HSE predicts that a Li-on-Ga substitution complexed with a Mn-on-Ga substitution in Ga1 N1 (charge +1, spin 1/2, about Cs symmetry, nucleus: Ga with 4 N at 1.93 to 2.02 Å, 3.2 Å from the atom with the most spin, mean of 2 alike) (remark: the ground state is unsure; may not be the lowest state of this charge; may be spin-contaminated) has a ⁶⁹Ga nuclear quadrupole coupling eQV_zz/h of 21.7 MHz, an asymmetry of the EFG tensor of 0.16, a Voronoi spin population of the atom of 0.008 electrons, an integrated s spin density inside the atomic PAW sphere of 0.003 electrons and a spin-up minus spin-down p occupation in the atom's PAW sphere of 0.006 electrons.